Computed values

GGA-PBE run on SiGeN2O (P2_1, #4) finished: B0 = 98 GPa
MACE-MPA-0 (machine-learned potential) run on Si3C2Ge (P3m1) finished: B0 = 97 GPa
GGA-PBEsol run on GeC3 (P-4m2, #115) finished: B0 = 268 GPa
MACE-MPA-0 (machine-learned potential) run on CsRbPtCl6 (F-43m) finished: B0 = 9 GPa
GGA-PBE run on AuCoAs2 (P-3m1) finished: B0 = 110 GPa
bond-order (force field) run on Zn3CdTe4 (P-43m, #215) finished: B0 = 48 GPa
r²SCAN run on LaSi2NbO8 (I-4m2, #119) finished: B0 = 188 GPa
PET-OMAD-S (machine-learned potential) run on In4PN3 (P-43m, #215) finished: B0 = 107 GPa